Compound, Symmetry, System, Theory, Remark, Defect formation energy [eV]
orthorhombic Ca2Pd2Si, "Fdd2, orthorhombic", "point defect V_Si⁰, 30-atom simulation cell, with respect to the elemental phases", DFT-r2SCAN, -, 2.50
cubic BaSrMgTaO6, "F-43m, cubic", "point defect Mg_Sr⁰, 40-atom simulation cell, with respect to the elemental phases", TM, doubtful: it includes the strain energy of another functional's geometry, 2.86
AgRhGeS4, Imma, "neutral Rh vacancy, 28-atom cell, from the pure elements", DFT-r2SCAN, -, 4.75
rhombohedral AgF2H, "R-3m, rhombohedral", "point defect V_F⁰, 32-atom simulation cell, with respect to the elemental phases", WC, doubtful: it includes the strain energy of another functional's geometry, 3.70
cubic Ti6Rh7Al16, "Fm-3m, cubic", "point defect Mg_i⁰, 29-atom simulation cell, with respect to the elemental phases", rev-vdW-DF2, -, 0.18
cubic ordered Nb3Al0.5Ga0.5, "Pm-3, cubic", "point defect V_Al⁰, 32-atom simulation cell, with respect to the elemental phases", PET-MAD-S 1.6 (machine-learned potential), -, 3.55
hexagonal TiCu3Al2, "P6_3/mmc, hexagonal", "point defect V_Al⁰, 48-atom simulation cell, with respect to the elemental phases", DFT-HSE06, doubtful: it includes the strain energy of another functional's geometry, 1.53
hexagonal Ti4GeC2P, "P-6m2, hexagonal", "point defect V_Ti⁰ (site 1 of 2), 32-atom simulation cell, with respect to the elemental phases", DFT-r2SCAN, -, 5.65
rhombohedral SrMgNiGa, "R3m, rhombohedral", "point defect Ga_Ni⁰, 32-atom simulation cell, with respect to the elemental phases", r2SCAN+rVV10, -, -0.36
monoclinic ordered BiSbSe1.5Te1.5, "C2/m, monoclinic", "point defect Te_Bi⁰, 30-atom simulation cell, with respect to the elemental phases", optB88-vdW, doubtful: it includes the strain energy of another functional's geometry, 1.46
orthorhombic ordered Cd0.5Zn0.5S, "Pmm2, orthorhombic", "point defect Zn_Cd⁰ (site 2 of 2), 24-atom simulation cell, with respect to the elemental phases", SevenNet-0+D3(BJ) (machine-learned potential), -, -0.37
tetragonal Y3Al2, "P4/mbm, tetragonal", "point defect V_Y⁰ (6-fold site), yttrium-rich, 30 atoms/cell", BEEF-vdW, doubtful: it includes the strain energy of another functional's geometry, 3.21
triclinic ordered TiMo4Ge1.5Si1.5, "P1, triclinic", "point defect V_Ge⁰ (next to 2 Ge and 8 Mo), 32-atom simulation cell, with respect to the elemental phases", DFT-r2SCAN, -, 0.73
orthorhombic ScMnAlS4, "Imma, orthorhombic", "point defect V_Sc⁰, 28-atom simulation cell, with respect to the elemental phases", DFT-PBEsol, -, 5.48
rhombohedral Ta2RhC, "R-3m, rhombohedral", "point defect V_Rh⁰, 28-atom simulation cell, with respect to the elemental phases", MS-B86bl, doubtful: it includes the strain energy of another functional's geometry, 3.02
rhombohedral InGa3Al3As7, "R3m, rhombohedral", "point defect In_Ga⁰ (site 1 of 3), 42-atom simulation cell, with respect to the elemental phases", r2SCAN+D3(BJ), doubtful: it includes the strain energy of another functional's geometry, 0.14